First-principles data

With r²SCAN, we obtain for B1 C3 V6 (P2₁/m, No. 11) an average partial charge on vanadium by Bader partitioning of 1.17 e, an average partial charge on boron by Bader partitioning of -1.55 e and an average partial charge on carbon by Bader partitioning of -1.82 e. Calculations on F1 Ga1 O4 S1 (P-1, No. 2) with r²SCAN yield an average partial charge on gallium by Bader partitioning of 2.19 e, an average partial charge on sulfur by Bader partitioning of 4.14 e, an average partial charge on oxygen by Bader partitioning of -1.40 e and an average partial charge on fluorine by Bader partitioning of -0.75 e. Calculations on Au2 Si1 Sr1 (Cmcm, No. 63) with r²SCAN yield an average partial charge on strontium by Bader partitioning of 1.42 e, an average partial charge on gold by Bader partitioning of -0.93 e and an average partial charge on silicon by Bader partitioning of 0.43 e. Calculations on Al1 Au2 Mg3 Y3 (P-62m, No. 189) with r²SCAN yield an average partial charge on yttrium by Bader partitioning of 1.62 e, an average partial charge on magnesium by Bader partitioning of 1.34 e, an average partial charge on gold by Bader partitioning of -2.86 e and an average partial charge on aluminum by Bader partitioning of -3.18 e. Calculations on In1 Ir2 Te3 (P-3m1, No. 164) with r2SCAN+rVV10 yield an average partial charge on indium by Bader partitioning of 0.76 e, an average partial charge on iridium by Bader partitioning of -0.56 e and an average partial charge on tellurium by Bader partitioning of 0.12 e. With r²SCAN, we obtain for Ba2 La1 Pd1 (P4/nmm, No. 129) an average partial charge on barium by Bader partitioning of 0.20 e, an average partial charge on lanthanum by Bader partitioning of 1.27 e and an average partial charge on palladium by Bader partitioning of -1.66 e. With r²SCAN, we obtain for B2 Ga1 Ni6 (Immm, No. 71) an average partial charge on nickel by Bader partitioning of 0.02 e, an average partial charge on gallium by Bader partitioning of 0.39 e and an average partial charge on boron by Bader partitioning of -0.24 e. With r²SCAN, we obtain for Ba1 Ge2 Mg1 Zn1 (I-4m2, No. 119) an average partial charge on barium by Bader partitioning of 1.23 e, an average partial charge on magnesium by Bader partitioning of 1.52 e, an average partial charge on zinc by Bader partitioning of 0.02 e and an average partial charge on germanium by Bader partitioning of -1.38 e. Calculations on Au1 Mg3 (P6₃cm, No. 185) with r²SCAN yield an average partial charge on magnesium by Bader partitioning of 1.45 e and an average partial charge on gold by Bader partitioning of -4.35 e. Calculations on C15H14O2 (P-1) with r2SCAN+rVV10 yield an average partial charge on carbon by Bader partitioning of 0.11 e, an average partial charge on hydrogen by Bader partitioning of 0.05 e and an average partial charge on oxygen by Bader partitioning of -1.21 e. With r²SCAN, we obtain for O4 Pr1 Sb1 (P2₁/c, No. 14) an average partial charge on praseodymium by Bader partitioning of 2.28 e, an average partial charge on antimony by Bader partitioning of 3.08 e and an average partial charge on oxygen by Bader partitioning of -1.34 e. Calculations on Cs1 H1 O3 Se1 (P-1, No. 2) with r²SCAN yield an average partial charge on cesium by Bader partitioning of 0.90 e, an average partial charge on hydrogen by Bader partitioning of 0.63 e, an average partial charge on selenium by Bader partitioning of 1.99 e and an average partial charge on oxygen by Bader partitioning of -1.17 e. With r²SCAN, we obtain for Ba1 In3 Zn1 (I4mm, No. 107) an average partial charge on barium by Bader partitioning of 1.23 e, an average partial charge on zinc by Bader partitioning of -0.32 e and an average partial charge on indium by Bader partitioning of -0.30 e. With r²SCAN, we obtain for Ag1 Au7 (Fm-3m, No. 225) an average partial charge on silver by Bader partitioning of 0.30 e and an average partial charge on gold by Bader partitioning of -0.04 e. With r²SCAN, we obtain for Al2 Au1 Cu5 (Pbam, No. 55) an average partial charge on copper by Bader partitioning of -0.36 e, an average partial charge on gold by Bader partitioning of -1.48 e and an average partial charge on aluminum by Bader partitioning of 1.64 e. With r²SCAN, we obtain for ErNiB4 (I4/mmm) an average partial charge on erbium by Bader partitioning of 1.81 e, an average partial charge on nickel by Bader partitioning of -0.11 e and an average partial charge on boron by Bader partitioning of -0.42 e.